First-principles data

rev-vdW-DF2 run on PdZrWSe6 (Cm), sheet, 2 layers finished: N(E) within ~0.2 eV of EF = 0.269 states/eV per atom
HISS run on CoPt2Ni (R-3m), (11-20) surface, 6.7 Å film finished: N(E) within ~0.2 eV of EF = 0.228 states/eV per atom, DOS spin polarization near EF = 25.15 %, max. atomic spin moment ms = 2.506 μ_B
rVV10 run on VSnPtS6 (Cm), sheet, 2 layers finished: N(E) within ~0.2 eV of EF = 0.322 states/eV per atom, DOS spin polarization near EF = 98.76 %, max. atomic spin moment ms = 1.036 μ_B
r2SCAN+SOC run on PtAg2Cu3 (Pmmm) finished: N(E) within ~0.2 eV of EF = 0.305 states/eV per atom
r2SCAN run on TaNb2Mo2Si10 (Fmmm), (010) surface, 8.0 Å film finished: N(E) within ~0.2 eV of EF = 0.398 states/eV per atom
PBEsol run on Ni3Sb2As2 (P21/c), (010) surface, 9.5 Å film finished: N(E) within ~0.2 eV of EF = 0.559 states/eV per atom
HSE12s run on Sc5Co4Cu (P4/mmm), (101) face, 12.0 Å film finished: N(E) within ~0.2 eV of EF = 0.324 states/eV per atom
r2SCAN+SOC run on Ag6Al (R-3), (11-20) face, 3.8 Å film (remark: doubtful) finished: N(E) within ~0.2 eV of EF = 0.288 states/eV per atom
HSE12s run on TiFe2Al5 (I4/mmm), (100) face, 3.9 Å film (remark: doubtful) finished: N(E) within ~0.2 eV of EF = 0.366 states/eV per atom
r2SCAN+rVV10 run on Y4InSe3 (I4/mmm), (100) face, 14.5 Å film finished: N(E) within ~0.2 eV of EF = 0.289 states/eV per atom
r2SCAN+D4 run on Cu3InSe4 (I-42m), (100) face, 8.4 Å film finished: N(E) within ~0.2 eV of EF = 0.618 states/eV per atom
PBEsol run on Ta2Pd (Fmmm) finished: N(E) within ~0.2 eV of EF = 0.751 states/eV per atom, mean Fermi speed = 4.629 10⁵ m/s, Voigt–Reuss–Hill shear modulus = 67.08 GPa, VRH Young's modulus = 182.6 GPa, νH = 0.361, isotropic aggregate VP = 4.425 km s⁻¹
PBEsol run on Ru2CoAl3 (P4/mmm), (101) face, 5.6 Å film (remark: doubtful) finished: N(E) within ~0.2 eV of EF = 1.070 states/eV per atom
PBEsol run on V4Mo3 (R-3m), (0001) face, 12.4 Å film finished: N(E) within ~0.2 eV of EF = 0.943 states/eV per atom
LDA run on GaSb (R-3m), (10-11) face, 11.1 Å film finished: N(E) within ~0.2 eV of EF = 0.442 states/eV per atom
PBEsol run on PtPd3Bi8 (R-3), (0001) face, 3.9 Å film (remark: doubtful) finished: N(E) within ~0.2 eV of EF = 0.281 states/eV per atom
PBEsol run on Ta5Pt (Cmmm), (010) surface, 20.2 Å film finished: N(E) within ~0.2 eV of EF = 0.909 states/eV per atom
MGGAC run on W5Mo4, (100) film, about 9 Å thick finished: N(E) within ~0.2 eV of EF = 0.993 states/eV per atom
r2SCAN+rVV10 run on CaIr2Sn2 (P4/nmm) finished: N(E) within ~0.2 eV of EF = 0.434 states/eV per atom
HSE06 run on CaNbO3 (R3c), (11-20) face, 11.1 Å film finished: N(E) within ~0.2 eV of EF = 0.184 states/eV per atom
PBEsol run on Ca8PtIn2 (C2/m), (001) face, 6.7 Å film finished: N(E) within ~0.2 eV of EF = 1.132 states/eV per atom
BEEF-vdW run on Hf3Ru2Pd (P4/mmm) finished: N(E) within ~0.2 eV of EF = 0.600 states/eV per atom
optB88-vdW run on PdAu (Pmma), (100) surface, 11.7 Å film finished: N(E) within ~0.2 eV of EF = 0.854 states/eV per atom
rev-vdW-DF2 run on Sc3RhGaAl2Sn2 (Amm2), (010) surface, 12.0 Å film finished: N(E) within ~0.2 eV of EF = 0.501 states/eV per atom
r2SCAN run on CaMg2Cu2 (C2/m), (001) face, 10.0 Å film finished: N(E) within ~0.2 eV of EF = 0.433 states/eV per atom
LDA run on Ba5ZnIn2, (010) film, about 7 Å thick (on the ordered crystal's own axes) finished: N(E) within ~0.2 eV of EF = 0.860 states/eV per atom
r2SCAN run on FePd6Au5 (Cmmm), (010) face, 11.9 Å film finished: N(E) within ~0.2 eV of EF = 0.495 states/eV per atom, DOS spin polarization near EF = -28.84 %, max. atomic spin moment ms = 3.662 μ_B
r2SCAN run on WPt4Cu3 (I4/mmm), (100) face, 3.9 Å film finished: N(E) within ~0.2 eV of EF = 0.701 states/eV per atom
LDA run on Y2Ni2Sn (Immm), (010) face, 5.6 Å film finished: N(E) within ~0.2 eV of EF = 0.773 states/eV per atom
r2SCAN run on CoSe (R-3m), sheet, 2 layers finished: N(E) within ~0.2 eV of EF = 0.851 states/eV per atom
HISS run on Ca2Pd3Sb2 (C2/m), (100) face, 14.9 Å film finished: N(E) within ~0.2 eV of EF = 0.341 states/eV per atom
r2SCAN run on Ir4Al (I4/m), (101) surface, 9.7 Å film finished: N(E) within ~0.2 eV of EF = 0.827 states/eV per atom